Calculated properties

Crystal	Space group	System	Functional	Remark	Formation energy [eV/atom]	experimental value
GeO7Sc2Ti	Cm	-	MACE-MPA-0 (machine-learned potential)	-	-3.09	-
orthorhombic perovskite barium lead oxide	-	-	SevenNet-l3i5 (machine-learned potential)	-	-1.70	-
Bi4GeSnTe8	C2/m	-	PBEsol	doubtful: it includes the strain energy of another functional's geometry	-0.05	-
spinel iron diindium tetrasulfide	-	FM ordering	PBEsol	-	-0.49	-
Cr2OSe	P-4m2	-	PBE	not the ground state; doubtful: it includes the strain energy of another functional's geometry	-0.54	-
HfTiS4	P-4m2	-	vdW-DF	-	-1.44	-
Ag2CdGeSe4	Aem2	-	PET-OMat-S (machine-learned potential)	-	-0.31	-
Au2P2Pb	Cmcm	-	r2SCAN	doubtful: it includes the strain energy of another functional's geometry	-0.19	-
VSnS3Se	P3m1	-	r²SCAN+rVV10	doubtful: it includes the strain energy of another functional's geometry	-0.70	-
Sr3AsBi	Pm-3m	-	r2SCAN	-	-1.08	-
Ag2H4Pd	I4/mmm	-	PET-OMat-S (machine-learned potential)	-	0.15	-
Ge5Sn3	P3m1	-	LAK	doubtful: it includes the strain energy of another functional's geometry	0.06	-
C5Mo3Ta2	P-6m2	-	PBE	doubtful: it includes the strain energy of another functional's geometry	-0.21	-
NiZnZr6	Pm-3	-	PBE	doubtful: it includes the strain energy of another functional's geometry	-0.08	-
NbO6RuSr2	I4/m	-	vdW-DF	-	-2.73	-
BiSbSe3	C2/m	-	PBE+D3(BJ)	-	-0.29	-
Cu2OSe	P-6m2	-	PBE	-	-0.07	-
HfO5W	Pm	-	PBEsol	-	-2.70	-
Al3As4Ga2Sb	R3m	-	PBE	-	-0.34	-
magnesium difluoride	Imma	starting from the Imma phase	PET-MAD-S 1.6 (machine-learned potential)	-	-3.70	MgF2 (sellaite, P42/mnm): formation enthalpy = -1124.2 kJ/mol (298 K)
K6S4Zn	P63mc	-	PBEsol	-	-1.11	-
Si3Sn5	P3m1	-	PBEsol	-	0.18	-
AgFNY	P3m1	-	PET-MAD-S 1.6 (machine-learned potential)	doubtful: it includes the strain energy of another functional's geometry	-1.18	-
O6SnTi2	C222	-	PBE	doubtful: it includes the strain energy of another functional's geometry	-2.39	-
Ru2Co2PdSi10	R3m	-	SCAN	doubtful: it includes the strain energy of another functional's geometry	-0.33	-
Mg6SeTe5	P-3m1	-	PET-MAD-S 1.6 (machine-learned potential)	-	-1.06	-
CoGe2Ni3Si2	Pm	-	PBEsol	-	-0.48	-
Sc6GaN7	R-3m	-	PBEsol	-	-1.82	-
fluorite hafnium(II) hydride	Fm-3m	-	PBEsol	-	-0.58	HfH2 (I4/mmm): formation enthalpy = -133 kJ/mol (298 K)
W3Mo2Si10	C2/m	-	revTPSS	doubtful: it includes the strain energy of another functional's geometry	-0.56	-
Ge2Si3C5	R3m	-	r²SCAN+rVV10	doubtful: it includes the strain energy of another functional's geometry	0.48	-
CN4Zr5	I4/m	-	revTPSS	doubtful: it includes the strain energy of another functional's geometry	-1.73	-